DFT results

Compound, Theory, Interlayer distance at the interface [angstrom]
Nb2O5(110) with a CuPd(110) overlayer, r2SCAN+rVV10, 2.00